Computed values

crystal & system & theory & remark & result \\
\hline
CH3N(C)CH2CCH* dissociation into CH3N(C)CH2C* and CH* on Ni(111) & - & r2SCAN+rVV10//rev-vdW-DF2 & not checked against measurements & reaction energy (each species adsorbed separately) 0.62 eV \\
bare Si(001)-2×1 surface with one P atom buried just below the reaction site & reaction AsH3(g) → AsH2* + H* (dissociative adsorption) at the two atoms of one dimer (bare Si and bare Si), slab model with a 2.36 nm² lateral cell & HSE06-D3(BJ)//r2SCAN+rVV10 & not checked against measurements; its electronic state is in doubt & reaction energy (from the separated reactants to the product) -2.73 eV \\
H-transfer step from adsorbed CH3 to the Ir(211) surface, CH3* → CH2* + H* & - & optB88-vdW//rev-vdW-DF2 & not checked against measurements & reaction energy (each species adsorbed separately) -0.43 eV \\
reaction AlH(acac)* → Al(acac)* + H* on Co(0001) & acac: acetylacetonate & optB88-vdW//rev-vdW-DF2 & this method puts whole depositions too far uphill & reaction energy (each species adsorbed separately) -0.08 eV \\
decomposition of chemisorbed or physisorbed C2H6 to surface-bound C2H5 and H on Al/Sc-terminated Al3Sc(111) & - & r2SCAN+rVV10//rev-vdW-DF2 & not checked against measurements & reaction energy (each species adsorbed separately) 0.01 eV \\
unpassivated β-Si3N4 (0001) surface & etch step COF2(g) → COF (on 1 N and 1 Si) + F (on 1 Si) (COF2 breaking its C-F bond), simulation box with 1.50 nm² in-plane area & rev-vdW-DF2//r2SCAN+rVV10 & not checked against measurements; the surface is metastable, as it has a lower form & reaction energy (from the separated reactants to the product) -5.76 eV \\
the reaction Mo(CH2CHCH2)Cp(CO)2* + O* → Mo(cyclo[CCHCHCHCH])(CH2CHCH2)(CO)2* + OH* on Mo(111) & - & r2SCAN+rVV10//rev-vdW-DF2 & this method puts whole depositions too far uphill & reaction energy (each species adsorbed separately) -0.48 eV \\
reaction Ru(tmm)(CO)2* → Ru(tmm)(CO)* + CO* on Ru(10-11) & tmm: trimethylenemethane & r2SCAN+rVV10//rev-vdW-DF2 & this method puts whole depositions too far uphill & reaction energy (each species adsorbed separately) -0.39 eV \\
SiHI2(ads) → SiI2(ads) + H(ads) on Si-terminated tetragonal MoSi2(112) & - & optB88-vdW//rev-vdW-DF2 & not checked against measurements; a pose with a barely broken bond is lower & reaction energy (each species adsorbed separately) -0.26 eV \\
reaction AlH2(Cp)* → AlH(Cp)* + H* on Al-terminated RuAl(100) & - & rev-vdW-DF2 & this method puts whole depositions too far uphill & reaction energy (each species adsorbed separately) 0.77 eV \\
elementary step SiCl3* + * → SiCl2* + Cl* on TaSi2(10-12) with Si termination & - & RPBE//rev-vdW-DF2 & not checked against measurements & reaction energy (each species adsorbed separately) -0.17 eV \\
H-passivated Si(100)-2×1 with each dimer atom bonded to one H & reaction Si-H* + Hf(MeCp)2Me(OMe) → Si-Me* + HfH(MeCp)2(OMe) (Hf(MeCp)2Me(OMe) = methoxo(methyl)bis(methylcyclopentadienyl)hafnium), 1.18 nm² of surface per supercell & r2SCAN+rVV10 & not checked against measurements & reaction energy (from the separated reactants to the adsorbed products) -0.84 eV; reaction energy (from the separated reactants to the separated products) -0.25 eV; desorption energy of the gaseous product 0.59 eV \\
amorphous HfO2 with 6.7 OH per nm² & reaction PH2(tBu) → PH(tBu)* + H* (PH2(tBu) = (tert-butyl)phosphine), 1.19 nm² cell & rev-vdW-DF2//r2SCAN+rVV10 & not checked against measurements; one patch of a glass that a learned potential made & reaction energy (from the separated reactants to the adsorbed products) 0.84 eV \\
hybrid organosilica glass (SiCOH) with CH2 substituted for one in four bridging oxygens (simulation cell Si32C16O48H32) & reaction Si-C + H2 → Si-H + H-C of one molecule with one Si-C bond, at a typical Si–C linkage of 1.88 Å, target Si bonded to 2 O and 2 C, leaving C to 2 H and 2 Si, with Si–C–X angles of 107°, 108° and 118° & PBE0-D3(BJ) on r2SCAN+rVV10 geometries & the same calculation in r2SCAN+rVV10 missed its lab check on reaction energies; the glass is a bond-switching model & reaction energy (from the free gas and the empty glass, negative if favourable) 0.25 eV \\
the reaction CH3C(O)CHC(CH2)O* → CH3CCHC(CH2)O* + O* on Ni/Si-terminated NiSi(111) & - & r2SCAN+rVV10//rev-vdW-DF2 & not checked against measurements & reaction energy (each species adsorbed separately) -0.77 eV \\
amorphous Sc2O3 & reaction Sc-O + H2O → Sc-OH + H-O of one molecule with one Sc-O bond, at one 2.11 Å bond picked for a low transition state and for a low product, with the attacked Sc bonded to 6 O, and the leaving O to 4 Sc at angles of 101°, 104° and 113° to the bond & rev-vdW-DF2 on r2SCAN+rVV10 geometries & the same calculation in r2SCAN+rVV10 missed its lab check on reaction energies; a learned potential made the glass; other bonds change too; the search is unsure in glasses with a metal; the attacked bond doesn't fully break & reaction energy (from the free gas and the empty glass, negative if favourable) -0.70 eV \\
reaction Ni(CH2CHCH2)(Cp)* → Ni(CH2CCH2)(Cp)* + H* on Si-terminated NiSi2(111) & - & r2SCAN+rVV10//rev-vdW-DF2 & this method puts whole depositions too far uphill & reaction energy (each species adsorbed separately) -0.51 eV \\
the reaction CHNH* → CNH* + H* on Si/Ti-terminated C54-TiSi2(131) (axes a < b < c) & - & r2SCAN+rVV10//rev-vdW-DF2 & not checked against measurements & reaction energy (each species adsorbed separately) 0.58 eV \\
the reaction Al(CH3CH(CH2)CH3)3I* + Cu* → Al(CH3CH(CH2)CH3)2I* + Cu(CH3CH(CH2)CH3)* on Al-terminated θ-CuAl2(001) & - & r2SCAN+rVV10//rev-vdW-DF2 & this method puts whole depositions too far uphill; the surface itself rearranges & reaction energy (each species adsorbed separately) -0.33 eV \\
bare WC(0001), ending in W & reaction MoOCl4 → MoOCl3* + Cl*, 0.88 nm² of surface per supercell & rev-vdW-DF2//r2SCAN+rVV10 & not checked against measurements & reaction energy (from the separated reactants to the adsorbed products) -5.96 eV \\
reaction AlH(EtCp)* → AlH* + (EtCp)* on Al/Ni-terminated NiAl(110) & - & optB88-vdW//rev-vdW-DF2 & this method puts whole depositions too far uphill & reaction energy (each species adsorbed separately) 0.52 eV \\
decomposition of chemisorbed or physisorbed AlHCl to surface-bound AlH and Cl on Al/Ir-terminated IrAl(110) & - & optB88-vdW//rev-vdW-DF2 & this method puts whole depositions too far uphill; a bond is so stretched that an adsorbate may be little more than its pieces & reaction energy (each species adsorbed separately) 0.97 eV \\
reaction Rh(CH3CH(CH2)CH3)F* → RhF* + CH3CH(CH2)CH3* on Al/Rh-terminated RhAl(110) & - & r2SCAN+rVV10//rev-vdW-DF2 & this method puts whole depositions too far uphill & reaction energy (each species adsorbed separately) 0.85 eV \\
non-crystalline HfAl2O5 & reaction Hf-O + HF → Hf-F + H-O of one molecule with one Hf-O bond, for one 2.01 Å bond chosen for a low-energy transition state, attacked Hf bonded to 6 O, leaving O bonded to 2 Al and 1 Hf at 107° and 136° to that bond & r2SCAN+rVV10 & this method missed its lab check on reaction energies; a learned potential made the glass; other bonds change too; the search is unsure in glasses with a metal; the molecule falls apart with no barrier; the attacked bond doesn't fully break & reaction energy (from the free gas and the empty glass, negative if favourable) -0.24 eV \\